Computed values

Sc4STe5 (C2/m) / PBEsol / volume: 26.3 Å³/atom
V4Mo3Mn (P4/mmm) / SevenNet-0 (machine-learned potential) / volume: 13.8 Å³/atom